Calculated properties

1. K-doped m-ZrO2 (P21/c), 6.25 cat% K, with 4.69% compensating O vacancies, unstressed, disorder represented by a single Zr30K2O61 quasirandom cell: r2SCAN+rVV10 average bond distance of O to its bonded neighbors 2.134 Å